DFT results

r2SCAN+rVV10 run on Ag2TiCl6 (R-3) finished: computed band gap E_g = 1.65 eV
r2SCAN+rVV10 run on double perovskite Mn₂ScSbO₆ finished: maximal altermagnetic spin-splitting energy = 0.09 eV, average altermagnetic spin splitting = 0.017 eV, E(lowest non-altermagnetic order) − E(lowest altermagnetic order) = 4.2 meV per magnetic atom